First-principles data

Formula & Symmetry & System & Method & Remark & Result \\
\hline
BeCd$_{2}$SeTe$_{2}$ & I$\bar{4}$m2 & point defect $\mathrm{Cu_{Be}}$, 1-in-5 replacement & DFT-HSE06 & - & theoretical widest DOS gap near the Fermi level E$_{F}$ 1.669 eV; theoretical HOMO-LUMO gap 0.000 eV \\
Cu2CdSnTe4 & I-42m & Na substituting for Cu, 1 in 8 & HSE12s & doubtful & theoretical widest DOS gap near the Fermi level E$_{F}$ 0.904 eV \\